First-principles data

compound; space group; functional; γ_surf [J m-2]
tetragonal Ba4ZrNb9O18(110) surface; I4/mmm; r²SCAN; 1.3